First-principles data

With CCSD(T)//ωB97X-D3(BJ), we obtain for gaseous SeCl3 (name: selenium trichloride) an EA_ad of 4.00 eV.
With B2GP-PLYP-D3(BJ)//ωB97X-D3(BJ), we obtain for gaseous RuCl3(NH2) (name: amidotrichlororuthenium) (remark: not checked against measurements; a ground state's spin is unsure) an EA_ad of 3.13 eV and a VDE (anion) of 4.09 eV.
With r²SCAN-D4//ωB97X-D3(BJ), we obtain for gaseous SiHFBr2 (name: dibromofluorosilane) (remark: not checked against measurements) an EA_ad of 0.87 eV and a VDE (anion) of 2.73 eV.
Calculations on gaseous Ga(allyl) (name: (allyl)gallium) with CCSD(T)//ωB97X-D3(BJ) (remark: not checked against measurements; more diffuse functions might bind the anion more; the ion is at best metastable) yield an adiabatic electron affinity EA_ad (anion undergoes rearrangement) of 0.01 eV and a vertical detachment energy of the rearranged anion of 0.12 eV.
Calculations on gaseous ZnH(OiPr) (name: hydrido(isopropoxo)zinc) with PBE0-D3(BJ)//ωB97X-D3(BJ) (remark: not checked against measurements; the ion is at best metastable) yield an EA_ad of 0.01 eV and a VDE (anion) of 0.92 eV.
Calculations on gaseous Ta(NEt2)3 (name: tris(diethylamido)tantalum) with B2GP-PLYP-D3(BJ)//ωB97X-D3(BJ) (remark: not checked against measurements; spin-contaminated; an electronic state is unsure; more diffuse functions might bind the anion more; the ion is at best metastable) yield an EA_ad of -0.54 eV and a VDE (anion) of -0.23 eV.
Calculations on gaseous Hf(SiMe3)(OMe)2 (name: dimethoxo(trimethylsilyl)hafnium) with ωB97M-V//ωB97X-D3(BJ) (remark: not checked against measurements) yield an EA_ad of 0.41 eV.
With r²SCAN-D4//ωB97X-D3(BJ), we obtain for gaseous Zr(NHMe)4 (name: tetrakis(methylamido)zirconium) (remark: not checked against measurements; more diffuse functions might bind the anion more; the ion is at best metastable) an EA_ad of -0.39 eV and a VDE (anion) of 0.29 eV.
With ωB97M-V//ωB97X-D3(BJ), we obtain for gaseous CF2CCl (remark: not checked against measurements) an EA_ad of 2.49 eV.
With ωB97M-V//ωB97X-D3(BJ), we obtain for gaseous YCp3 (name: tris(cyclopentadienyl)yttrium) (remark: not checked against measurements; more diffuse functions might bind the anion more) an EA_ad of 0.25 eV and a VDE (anion) of 0.18 eV.
With ωB97M-V//ωB97X-D3(BJ), we obtain for gaseous GaMe(OCH2CF3) (name: methyl(2,2,2-trifluoroethoxo)gallium) (remark: not checked against measurements) an EA_ad of 1.87 eV.
Calculations on gaseous AlH2(OtBu) (name: (tert-butoxo)dihydridoaluminium) with ωB97M-V//ωB97X-D3(BJ) (remark: not checked against measurements; the ion is at best metastable) yield an EA_ad of -0.01 eV and a VDE (anion) of 0.79 eV.
Calculations on gaseous Y(iPr-fmd)2 (name: bis(N,N'-diisopropylformamidinato)yttrium) with PBE0-D3(BJ)//ωB97X-D3(BJ) (remark: not checked against measurements; a ground state's spin is unsure; more diffuse functions might bind the anion more; the ion is at best metastable) yield an EA_ad of -0.21 eV and a VDE (anion) of 0.05 eV.
With PBE0-D3(BJ)//ωB97X-D3(BJ), we obtain for gaseous Sn(acac) (name: (acetylacetonato)tin) (remark: not checked against measurements; a ground state's spin is unsure) an EA_ad of 0.54 eV and a VDE (anion) of 0.92 eV.
With ωB97M-V//ωB97X-D3(BJ), we obtain for gaseous CuO (name: copper monoxide) (remark: not checked against measurements; unsure, as CCSD(T) disagrees) an EA_ad of 1.38 eV and a VDE (anion) of 1.40 eV.
Calculations on gaseous Zn(iPr)2 (name: diisopropylzinc) with CCSD(T)//ωB97X-D3(BJ) (remark: not checked against measurements; the ion is at best metastable) yield an EA_ad of -0.36 eV and a VDE (anion) of 0.32 eV.
With r²SCAN-D4//ωB97X-D3(BJ), we obtain for gaseous BCl (name: boron monochloride) (remark: not checked against measurements; more diffuse functions might bind the anion more; the ion is at best metastable) an EA_ad of 0.20 eV and a VDE (anion) of 0.39 eV.
With CCSD(T)//ωB97X-D3(BJ), we obtain for gaseous GaHEt2 (name: diethylhydridogallium) (remark: not checked against measurements; the ion is at best metastable) an EA_ad of 0.06 eV and a VDE (anion) of 0.76 eV.
Calculations on gaseous SnH3Ph (name: trihydrido(phenyl)tin) with B2GP-PLYP-D3(BJ)//ωB97X-D3(BJ) (remark: not checked against measurements; the ion is at best metastable) yield an EA_ad of -0.36 eV and a VDE (anion) of 1.20 eV.
With ωB97M-V//ωB97X-D3(BJ), we obtain for gaseous SiH2CH2 (remark: not checked against measurements) an EA_ad of 0.11 eV.
Calculations on gaseous GeCl(py) (name: chloro(pyridine)germanium) with ωB97M-V//ωB97X-D3(BJ) (remark: not checked against measurements; spin-contaminated) yield an EA_ad of 0.89 eV.
Calculations on gaseous HfF4(NMe3) (name: tetrafluoro(trimethylamine)hafnium) with r²SCAN-D4//ωB97X-D3(BJ) (remark: not checked against measurements; the ion is at best metastable; a dipole-bound anion wouldn't show in this basis) yield an EA_ad of -0.37 eV.
With ωB97M-V//ωB97X-D3(BJ), we obtain for gaseous AlH3(thf) (name: trihydrido(tetrahydrofuran)aluminium) (remark: not checked against measurements; the ion is at best metastable; a dipole-bound anion wouldn't show in this basis) an adiabatic EA (anion relaxes to weakly associated fragments) of -0.53 eV.
Calculations on gaseous SiHF2Br (name: bromodifluorosilane) with CCSD(T)//ωB97X-D3(BJ) (remark: not checked against measurements) yield an EA_ad of 0.04 eV and a VDE (anion) of 2.44 eV.